Computed values

Q: What does r²SCAN+U give for the (112) surface of Ba3CrO5 [I4/mcm] (ending in half a plane of Ba over O, from the bulk band edges)?
A: The IP is 1.87 eV.

Task: estimate the HSE06 result for the bismuth vanadate (011) surface [No. 60] (outermost layer BiO (out of BiVO2), subsurface O, VO (out of BiVO2) and O, from the bulk band edges).
Answer: IP 7.28 eV

Task: estimate the HSE06 result for the Ni3Mg2O8 (001) surface [No. 12] (outermost layer Mg, subsurface 2 O, from the bulk band edges).
Answer: IP 7.40 eV

Task: estimate the r²SCAN result for the FeCuSr2O3S (001) surface [No. 129] (outermost layer O, subsurface Sr, from the bulk band edges).
Answer: IP 2.74 eV

Q: What does HSE06 give for the Al2Ag2TeS3 (20-1) surface [No. 5] (outermost layer S, subsurface Al, from the bulk band edges)?
A: The IP is 6.53 eV.

Q: What does HSE06 give for the HP-bismuth oxide (10-10) surface [No. 159] (outermost layer O, subsurface O, from the bulk band edges)?
A: The IP is 6.02 eV.

Q: What does r²SCAN give for the AgScCr2O8·2H2O (001) surface [No. 2] (outermost layer a half-occupied layer of Ag, subsurface O, from the bulk band edges)?
A: The IP is 6.96 eV.

Task: estimate the HSE06 result for the ThCrS3 (100) surface [No. 62] (outermost layer 2 S, subsurface Th and S, from the bulk band edges).
Answer: IP 5.73 eV

Q: What does HSE06 give for the RhLiF6 (0001) surface [No. 148] (outermost layer a half-occupied layer of Li, subsurface 3 F, from the bulk band edges)?
A: The IP is 10.55 eV.

Q: What does HSE06 give for the praseodymium aluminum borate (10-2) surface [No. 15] (outermost layer O (out of 3 O), subsurface a half-occupied layer of B4O6, 2 O (out of 3 O) and PrAl3, from the bulk band edges) (remark: 4f levels left out)?
A: The IP is 9.05 eV.

Q: What does HSE06 give for the Y4C7 (010) surface [No. 14] (outermost layer Y, subsurface Y and C, from the bulk band edges)?
A: The IP is 3.73 eV.

Task: estimate the HSE06 result for the ZrBa4O6 (10-11) surface [No. 167] (outermost layer O, subsurface 2 Ba, from the bulk band edges).
Answer: IP 3.94 eV